Calculated properties

ZnCoZrSc (F-43m, cubic)
functional: HSE12s
bulk modulus B0: 109 GPa

Nb3TaLi3CsS12 (R-3, rhombohedral)
functional: MACE-MPA-0 (machine-learned potential)
bulk modulus B0: 58 GPa

Al5ScAs5Se (P1, triclinic)
functional: GGA-PBEsol
bulk modulus B0: 88 GPa

Ge3S2Se (P2_1/m, monoclinic)
functional: rVV10
bulk modulus B0: 31 GPa

Cd4I5Br3 (Pm, monoclinic)
functional: rVV10
remark: doubtful: it relaxed to a cell whose proportions differ from the given one's by over 8%
bulk modulus B0: 21 GPa

Ag4PdSn (C2)
functional: GGA-PBEsol
bulk modulus B0: 121 GPa

SnInZr (Cmcm, orthorhombic)
functional: MACE-MPA-0 (machine-learned potential)
bulk modulus B0: 88 GPa

Al2Hg3CdAg2S8 (C2, monoclinic)
functional: PET-OMat-S (machine-learned potential)
bulk modulus B0: 46 GPa

AlV3N (Cmcm, orthorhombic)
functional: r²SCAN
bulk modulus B0: 192 GPa

Ni3Co5Ru2 (P3m1, trigonal)
functional: PET-OMat-S (machine-learned potential)
bulk modulus B0: 200 GPa

Ta2Zr4SiC4 (C2/m, monoclinic)
functional: MACE-MPA-0 (machine-learned potential)
bulk modulus B0: 187 GPa

W2Sb3 (C2/m)
functional: PET-MAD-S 1.6 (machine-learned potential)
bulk modulus B0: 100 GPa

Cu7Ni3 (C2/m, monoclinic)
functional: MACE-MPA-0 (machine-learned potential)
bulk modulus B0: 142 GPa

La2RhCo3As4 (P-4m2)
functional: PET-OMat-S (machine-learned potential)
bulk modulus B0: 120 GPa

NiMgSi (P4/nmm, tetragonal)
functional: GGA-PBEsol
bulk modulus B0: 98 GPa

K2BaCd2Te4 (C2/m)
functional: SevenNet-0 (machine-learned potential)
bulk modulus B0: 12 GPa